Calculated properties

Calculations on C5 Hf6 (R-3m, no. 166) with r2SCAN yield an electronic density of states near the Fermi level (within about 0.4 eV) of 0.410 states/eV per atom.
With PBEsol, we obtain for a neutral Zr vacancy (next to 12 Zr) in Zr6AuAg (I4/mmm) (32-atom cell) an electronic density of states near the Fermi level (within about 0.4 eV) of 0.943 states/eV per atom.
With PBEsol, we obtain for a neutral Ag-on-Pd antisite defect (Ag(Pd)) in Ag1 Ca4 Pd1 (P4/mmm, no. 123) (24-atom cell) an electronic density of states near the Fermi level (within about 0.4 eV) of 0.647 states/eV per atom.
Calculations on Sn substituting for Al in CaNbIr2Al (I-4m2) (1 in 5) with r2SCAN yield an electronic density of states near the Fermi level (within about 0.4 eV) of 0.708 states/eV per atom.
Calculations on Pd on the Ru site (Pd(Ru)) in Al5 Ru1 (I4/mcm, no. 140) (1 in 8) with r2SCAN yield an electronic density of states near the Fermi level (within about 0.4 eV) of 0.383 states/eV per atom.
Calculations on the neutral O interstitial (O(i)) in Cu5 In2 Ni1 (P4/mmm, no. 123) (32-atom cell) with BEEF-vdW yield an electronic density of states near the Fermi level (within about 0.4 eV) of 0.360 states/eV per atom.
Calculations on O3 Pd2 (Cmmm, no. 65) with r2SCAN yield an electronic density of states near the Fermi level (within about 0.4 eV) of 0.334 states/eV per atom.
Calculations on O on the N site (O(N)) (site 3 of 6) in C1 N6 Nb4 Ta3 (I4mm, no. 107) (8.33% O) with HSE06 yield an electronic density of states near the Fermi level (within about 0.4 eV) of 0.304 states/eV per atom.
With TASK, we obtain for a sheet of Ge4S6TeSe an electronic density of states near the Fermi level (within about 0.4 eV) of 0.132 states/eV per atom.
With HSE06, we obtain for a neutral Ru-on-Ca antisite in Ca6RuO8 (I4/mmm) (30-atom cell) (remark: doubtful: the average over energy may be far from the value at the Fermi level itself, and can even change the other way) an electronic density of states near the Fermi level (within about 0.4 eV) of 0.005 states/eV per atom.
Calculations on Al2 Fe1 Mn1 Rh4 (P4/mmm, no. 123) with r2SCAN yield an electronic density of states near the Fermi level (within about 0.4 eV) of 0.187 states/eV per atom, a spin polarization around the Fermi energy of 50.86 % and a largest atomic spin magnetic moment of 3.925 μB.
Calculations on Ge4 Hf4 Ni1 (C2/m, no. 12) with r2SCAN+rVV10+SOC yield an electronic density of states near the Fermi level (within about 0.4 eV) of 0.426 states/eV per atom.
With AM05, we obtain for Ag1 Al1 Y1 (P3m1, no. 156) an electronic density of states near the Fermi level (within about 0.4 eV) of 0.630 states/eV per atom.
With vdW-DF-C09, we obtain for Zn substituting for Cu (8-fold site) in YCu3Ga2 (Cmmm) (1 in 18) an electronic density of states near the Fermi level (within about 0.4 eV) of 0.354 states/eV per atom.
With BEEF-vdW, we obtain for a neutral Mo vacancy in TaW2Mo (Fm-3m) (32-atom cell) an electronic density of states near the Fermi level (within about 0.4 eV) of 0.600 states/eV per atom.
With PBEsol, we obtain for Br on the B site (Br(B)) in AlB2-type MoB2 (1 in 16) an electronic density of states near the Fermi level (within about 0.4 eV) of 0.412 states/eV per atom.
Calculations on Ag16 Ge1 Si1 (C2/m, no. 12) with r2SCAN (remark: doubtful) yield an electronic density of states near the Fermi level (within about 0.4 eV) of 0.251 states/eV per atom.
With LDA, we obtain for Ge4 Ni6 Ti1 (P-6m2, no. 187) an electronic density of states near the Fermi level (within about 0.4 eV) of 0.599 states/eV per atom.
With r2SCAN, we obtain for the neutral O interstitial (O(i)) in Mo4 Ta1 (I4/mmm, no. 139) (25-atom cell) an electronic density of states near the Fermi level (within about 0.4 eV) of 0.490 states/eV per atom.
With PBEsol, we obtain for C substituting for N (next to 3 In and 3 Nb) in In2TaNbN4 (P-6m2) (25% C) an electronic density of states near the Fermi level (within about 0.4 eV) of 0.361 states/eV per atom.
With N12, we obtain for Cu2 Li14 O9 (P-3, no. 147) an electronic density of states near the Fermi level (within about 0.4 eV) of 0.395 states/eV per atom, a spin polarization around the Fermi energy of -60.93 % and a largest atomic spin magnetic moment of 0.474 μB.
With r2SCAN, we obtain for Mg2 Mo1 O6 W1 (R3, no. 146) an electronic density of states near the Fermi level (within about 0.4 eV) of 0.265 states/eV per atom, a spin polarization around the Fermi energy of -94.23 % and a largest atomic spin magnetic moment of 1.719 μB.
With r2SCAN+SOC, we obtain for B on the N site (B(N)) in N1 Zn1 Zr2 (P63/mmc, no. 194) (12.5% B) an electronic density of states near the Fermi level (within about 0.4 eV) of 0.521 states/eV per atom.
Calculations on Ga3 Rh4 Sc1 (Pmmm, no. 47) with mBEEF yield an electronic density of states near the Fermi level (within about 0.4 eV) of 0.290 states/eV per atom.